Crystal & Symmetry & System & Theory & Remark & As off-centering distance d_off [Å] \\
\hline
ZnInGaO4 & R3m & arsenic dopant on a zinc site (As(Zn)), ordered structure, +1 charge state & r²SCAN & - & 0.09 \\
InP & - & arsenic dopant on a phosphorus site (As(P)), charge state q = 0 & r²SCAN & - & 0.00 \\
ZnO & - & arsenic dopant on a zinc site (As(Zn)), in the q = +1 charge state & r²SCAN & - & 0.10 \\
GaN & - & arsenic dopant on a nitrogen site (As(N)), charge state q = 0 & r²SCAN & - & 0.03 \\
alpha-Ga2O3 & R-3c & arsenic dopant on a gallium site (As(Ga)), charge state q = 0 & r²SCAN & - & 0.03 \\
AlN & - & arsenic dopant on an aluminum site (As(Al)), net charge -2, off-centre As in the optimised geometry & r²SCAN & - & 0.52 \\
3C-SiC & F-43m & arsenic dopant on a silicon site (As(Si)), in the q = +1 charge state & r²SCAN & - & 0.00 \\
c-BN & - & arsenic dopant on a nitrogen site (As(N)), in the q = +2 charge state & r²SCAN & rough, as its electronic state depends on the k-points & 0.09 \\